First-principles data

GGA-PBE run on Ni3Sn4(001) slab (C2/m), 15.0-Å-thick slab finished: density of states within about 0.2 eV of the Fermi level = 0.559 states/eV per atom
PW91 run on ordered PtGe0.5Si0.5, (100) film, approximately 7 Å in thickness, {110}-oriented with respect to the parent tetragonal axes finished: density of states within about 0.2 eV of the Fermi level = 0.261 states/eV per atom
GGA-PBE run on ordered Hf0.5Ti0.5Si, (010) film, around 10 Å in thickness, indices relative to the ordered structure's axes, outermost Hf exchanged for Ta finished: density of states within about 0.2 eV of the Fermi level = 0.684 states/eV per atom, spin polarisation near the Fermi level = -7.83 %, largest spin moment on one atom = 0.083 μB
GGA-PBE run on ordered Hf0.8Ti0.2C(100) slab (C2/m), 18.6-Å-thick slab finished: density of states within about 0.2 eV of the Fermi level = 0.289 states/eV per atom
GGA-PBEsol run on HfZrSi2, (001) film, about 12 Å thick (on the ordered crystal's own axes), with Nb for the outermost Zr finished: density of states within about 0.2 eV of the Fermi level = 0.505 states/eV per atom
GGA-PBE run on Pd5Ni(10-10) slab (P-3m1), 9.6-Å-thick slab finished: density of states within about 0.2 eV of the Fermi level = 1.769 states/eV per atom, spin polarisation near the Fermi level = -46.99 %, largest spin moment on one atom = 0.962 μB
r2SCAN meta-GGA run on PtCu4 (Immm) finished: density of states within about 0.2 eV of the Fermi level = 0.341 states/eV per atom
vdW-DF-cx run on Si3CSn2 (Imm2), (010) surface, 5.9 Å film finished: density of states within about 0.2 eV of the Fermi level = 0.743 states/eV per atom
GGA-PBEsol run on rock-salt ZrN(001) slab (Fm-3m), 4.6-Å-thick slab finished: density of states within about 0.2 eV of the Fermi level = 0.452 states/eV per atom
rVV10 run on RhTe2 (Pa-3), (001) surface, 12.9 Å film finished: density of states within about 0.2 eV of the Fermi level = 0.496 states/eV per atom
GGA-PBEsol run on ZrGe2 (Cmcm), (001) surface, 9.4 Å film (remark: doubtful) finished: density of states within about 0.2 eV of the Fermi level = 0.359 states/eV per atom
GGA-PBEsol run on BeGePAs (R3m) finished: density of states within about 0.2 eV of the Fermi level = 0.083 states/eV per atom, shear modulus (Hill average) = 51.11 GPa, Young's modulus (Hill average) = 126.7 GPa, elastic constant C11 = 151.4 GPa, elastic constant C12 = 56.93 GPa, elastic constant C13 = 36.46 GPa
GGA-PBE run on AgCuO2(010) slab (C2/m), 7.1-Å-thick slab finished: density of states within about 0.2 eV of the Fermi level = 0.735 states/eV per atom
PBE+D3(BJ) run on rock-salt LaAs(110) slab (Fm-3m), 10.9-Å-thick slab finished: density of states within about 0.2 eV of the Fermi level = 0.343 states/eV per atom
GGA-PBE run on B2 RuAl(110) slab (Pm-3m), 6.4-Å-thick slab finished: density of states within about 0.2 eV of the Fermi level = 0.983 states/eV per atom
GGA-PBEsol run on ZrVNi4(100) slab (C2/m), 15.5-Å-thick slab finished: density of states within about 0.2 eV of the Fermi level = 0.744 states/eV per atom
GGA-PBEsol run on L10 CoPt(101) slab (P4/mmm), 13.1-Å-thick slab finished: density of states within about 0.2 eV of the Fermi level = 1.208 states/eV per atom, spin polarisation near the Fermi level = -69.23 %, largest spin moment on one atom = 2.057 μB
WC run on FeCoB(010) slab (Ima2), 7.5-Å-thick slab finished: density of states within about 0.2 eV of the Fermi level = 0.852 states/eV per atom, spin polarisation near the Fermi level = -43.50 %, largest spin moment on one atom = 2.510 μB
r2SCAN meta-GGA run on 2H-NbS2 (P63/mmc), sheet, 2 layers finished: density of states within about 0.2 eV of the Fermi level = 0.902 states/eV per atom
GGA-PBE run on C54 TiSi2 (Fddd), (001) surface, 4.2 Å film finished: density of states within about 0.2 eV of the Fermi level = 0.804 states/eV per atom
GGA-PBEsol run on C11b Cr2Al(100) slab, 7.3-Å-thick slab (remark: doubtful) finished: density of states within about 0.2 eV of the Fermi level = 1.244 states/eV per atom
r²SCAN+D3(BJ) run on InSb (Pmmn) finished: density of states within about 0.2 eV of the Fermi level = 0.589 states/eV per atom, mean Fermi velocity = 8.108 10⁵ m/s
GGA-PBEsol run on PtNiSi2 (Pmc2_1) finished: density of states within about 0.2 eV of the Fermi level = 0.231 states/eV per atom
PW91 run on TiSi, (010) film, ~8 Å thick, outermost Ti replaced by Hf finished: density of states within about 0.2 eV of the Fermi level = 0.682 states/eV per atom
GGA-PBE run on CaAg2P2(100) slab (I4/mmm), 4.2-Å-thick slab (remark: doubtful) finished: density of states within about 0.2 eV of the Fermi level = 0.287 states/eV per atom
PW91 run on RuO2(110) slab (I4_1/amd), 6.7-Å-thick slab finished: density of states within about 0.2 eV of the Fermi level = 0.902 states/eV per atom
DFT-LDA run on PbGeCTe (R3m), sheet, 3 layers finished: density of states within about 0.2 eV of the Fermi level = 0.239 states/eV per atom
AM05 run on zinc-blende InBi (remark: doubtful) finished: density of states within about 0.2 eV of the Fermi level = 0.088 states/eV per atom
GGA-PBEsol run on β-Sn(110) slab, 6.2-Å-thick slab finished: density of states within about 0.2 eV of the Fermi level = 0.944 states/eV per atom
GGA-PBE run on Pt2Mo-type VNi2 finished: density of states within about 0.2 eV of the Fermi level = 0.848 states/eV per atom, mean Fermi velocity = 3.509 10⁵ m/s
r2SCAN meta-GGA run on MgSi(010) slab (P-1), 17.3-Å-thick slab finished: density of states within about 0.2 eV of the Fermi level = 0.248 states/eV per atom
GGA-PBE run on rock-salt YO finished: density of states within about 0.2 eV of the Fermi level = 0.407 states/eV per atom, mean Fermi velocity = 8.404 10⁵ m/s